DFT results

[PBEsol] α-cristobalite SiO2(101) with a single-silanol density of 4.9 nm⁻², band of the O-H stretch of weakly hydrogen-bonded OH bonded to Si (the lower in wavenumber of 2 such; one mode per cell) at the reacting site before the step O-H* + Hf(MeCp)2Me(OMe) → O-Hf(MeCp)2Me* + MeOH, 1.6 nm² cell (remark: not checked against measurements; rough, from few k-points): in-plane IR intensity per cell (x + y) = 520 km/mol